- NiCo2Fe3 (P4/mmm), point defect Au(Ni), 1 in 4: revTPSS (remark: doubtful: it includes the strain energy of another functional's geometry) substitution energy 0.9 eV
- Ta2MgO6 (Pmn21), point defect P(O) (site 4 of 4), 1 in 24: PBE (remark: doubtful: it includes the strain energy of another functional's geometry) substitution energy 6.8 eV
- SnZrBa2O6 (P4/mmm), point defect In(Sn), 1 in 4: SevenNet-l3i5+D3(BJ) (machine-learned potential) substitution energy 1.7 eV
- 2H-WSSe (P63mc), point defect Sb(Se), 1 in 8: PBEsol (remark: doubtful: it includes the strain energy of another functional's geometry) substitution energy 2.3 eV
- Zn2Mg3O5 (R-3m), point defect Sb(Mg) (site 2 of 2), 1 in 12: AM05 (remark: doubtful: it includes the strain energy of another functional's geometry) substitution energy 7.5 eV
- Sb2O5 (Cmcm), F substituting for O (site 3 of 3), 1 in 30: SevenNet-l3i5+D3(BJ) (machine-learned potential) substitution energy -0.3 eV
- Ta (Im-3m), Au substituting for Ta, 1 in 32: MACE-MPA-0 (machine-learned potential) substitution energy -0.3 eV
- KMgP (Cmme), Ca substituting for K, under -4.5% of biaxial strain in the (110) plane (on the ordered crystal's own axes), 1 in 8: r²SCAN substitution energy 0.9 eV
- NbTi2N3 (I4/mmm), vanadium-on-Nb substitution, 1 in 5: LDA (remark: doubtful: it includes the strain energy of another functional's geometry) substitution energy -0.1 eV
- β-InSe (P63/mmc), point defect Pb(In), 1 in 16: PBE+D3(BJ) substitution energy 1.1 eV
- orthorhombic OsB2, point defect Mn(Os), 1 in 8: MACE-MPA-0 (machine-learned potential) substitution energy -0.3 eV
- 1T-HfS2 (P-3m1), Sb substituting for Hf, under +3% of biaxial strain in the (0001) plane, 1 in 9: MACE-MPA-0+D3(BJ) (machine-learned potential) substitution energy 4.3 eV